- polar orthorhombic (Pca21) HfO2 with Gd on 6.25% of the cation sites, Ti on 3.12% of the cation sites and compensating vacancies on 1.56% of the O sites, stress-free, one quasi-random Hf29Gd2TiO63 cell: r2SCAN (remark: not checked against measurements) polycrystalline bulk modulus in the Hill approximation 207 GPa, shear modulus G (VRH) 104 GPa
- Hf0.5Zr0.5O2:Ge (Pca2₁, Ge on 3.12% of cation sites), zero stress, one Zr16Hf15GeO64 special quasirandom structure (SQS): HSE06 (remark: not checked against measurements) polycrystalline bulk modulus in the Hill approximation 201 GPa, shear modulus G (VRH) 105 GPa
- ZrO2, tetragonal, S.G. P42/nmc, cation sites 6.25% Sc and 3.12% Mo, zero stress, one Zr29Sc2MoO64 special quasirandom structure (SQS): r2SCAN+rVV10 (remark: not checked against measurements) polycrystalline bulk modulus in the Hill approximation 188 GPa, shear modulus G (VRH) 67 GPa
- tetragonal P42/nmc Hf0.5Zr0.5O2 with Sc substituting 12.5% of the cation sites and charge-compensating vacancies on 3.12% of the O sites, zero stress, one Hf14Zr14Sc4O62 special quasirandom structure (SQS): r2SCAN+rVV10 (remark: not checked against measurements) polycrystalline bulk modulus in the Hill approximation 189 GPa, shear modulus G (VRH) 75 GPa
- monoclinic (P21/c) Hf0.5Zr0.5O2 with Al on 6.25% of the cation sites, Ge on 3.12% of the cation sites and compensating vacancies on 1.56% of the O sites, stress-free, one quasi-random Zr15Hf14Al2GeO63 cell: r2SCAN+rVV10 (remark: not checked against measurements) polycrystalline bulk modulus in the Hill approximation 210 GPa, shear modulus G (VRH) 89 GPa
- tetragonal P42/nmc ZrO2 co-doped with Ta on 6.25% of cation sites and N on 3.12% of anion sites, zero stress, one Zr30Ta2O62N2 special quasirandom structure (SQS): r2SCAN+rVV10 (remark: not checked against measurements) polycrystalline bulk modulus in the Hill approximation 165 GPa, shear modulus G (VRH) 62 GPa
- Pca21-phase HfO2 with aluminum on 6.25% of its cation sites, 1.56% of its O sites vacant to compensate and a further 3.12% vacant without compensation, zero stress, one Hf30Al2O61 special quasirandom structure (SQS): r2SCAN (remark: not checked against measurements) polycrystalline bulk modulus in the Hill approximation 212 GPa, shear modulus G (VRH) 101 GPa
- cation-codoped polar orthorhombic ZrO2 containing Gd (3.12% of cation sites) and Nb (3.12% of cation sites), zero stress, one Zr30GdNbO64 special quasirandom structure (SQS): r2SCAN+rVV10 (remark: not checked against measurements) polycrystalline bulk modulus in the Hill approximation 205 GPa, shear modulus G (VRH) 107 GPa